## isolated Cu adatom at an Ge-alloyed A-type step edge on Cu(111) (Ge in alternate edge sites)
RPBE results
remark: the same calculation in r2SCAN+rVV10 missed its lab check on barriers; the added element's arrangement is assumed
diffusion barrier for hops on the terrace above the step: 0.077 eV
Ed for hopping along the lower side of the step edge: 0.289 eV
activation energy for hopping down over the step edge, starting at the upper edge: 0.276 eV
Ehrlich-Schwoebel (ES) barrier, hopping mechanism, as descent saddle minus terrace saddle: 0.352 eV
push-out barrier for step descent, from the upper edge: 0.139 eV
EES (exchange), descent saddle relative to terrace saddle: 0.215 eV